HSE06 predicts that cubic NbOsSb (niobium osmium antimonide) in F-43m has a computed band gap of 0.93 eV. r²SCAN predicts that monoclinic Ba2PtO2H2S2 in C2/m has a Wulff-averaged surface energy of 0.41 J m⁻², a largest {hkl} Wulff area fraction of 23 %, an equilibrium morphology flatness of 1.07, a degree of elongation of the equilibrium particle shape of 1.54, a Wulff shape sphericity Ψ of 0.91 and a formation energy at a particle size of 5 nm of -1.633 eV atom⁻¹. r2SCAN+U gives cubic LiFeO2 (lithium iron(III) oxide) in Fd-3m a maximum local moment m_max of 4.00 Bohr magnetons, a μ_0M_s of 1.59 T and an energetic preference for ferromagnetism over the lowest-lying alternative ordering of 2 meV per magnetic atom. In the lab, LiFeO2 (tetragonal, I41/amd) shows an ordered moment of 4.5 μB (for Fe, 77 K). r²SCAN predicts that MnRuTe in F-43m has a formation energy of -0.16 eV atom⁻¹. r²SCAN gives the (114) facet of orthorhombic Ti2CuAuSi2 (titanium copper gold silicide) in Immm a γ_surf of 1.72 J m⁻². r²SCAN gives orthorhombic Zn2HgSi3As6 in Pna2_1 a crystal density of 5.37 g/cc, a formation energy with respect to competing phases of 27 meV atom⁻¹ and an E_coh of 3.07 eV atom⁻¹. r²SCAN gives the (001) triclinic Hf4O10C surface in P-1 an E_vac − E_VBM of 8.45 eV. the study of a defect (r2SCAN, against HSE06's band edges) predicts that Se on Br's site in PbBr2 in Pca21 has a defect formation energy (DFE) with EF at the center of the band gap, under defect-favoring growth conditions of 0.44 eV.